Formula & Symmetry & Functional & Remark & ΔE relative to P6̄2m [meV per atom] \\
\hline
Pd₂Si & P4/nmm, #129 & HSE & doubtful: it includes the strain energy of another functional's geometry & 73.48 \\